DFT results

According to HSE, KBaHgSb (P4₂/mmc, tetragonal) (remark: doubtful: it includes the strain energy of another functional's geometry) has an energy relative to the F-43m order of 15.88 meV/atom. According to TM, SrCaFeGeO₆ (P4₂/mmc, tetragonal) (remark: doubtful: it includes the strain energy of another functional's geometry) has an energy relative to the F-43m order of -13.82 meV/atom. According to DFT-LDA, HfRuRhIn (P-43m, cubic) (remark: doubtful: it includes the strain energy of another functional's geometry) has an energy relative to the F-43m order of -9.186 meV/atom. According to HSE, LiNbIrAl (P4/nmm, tetragonal) (remark: doubtful: it includes the strain energy of another functional's geometry) has an energy relative to the F-43m order of 226.8 meV/atom.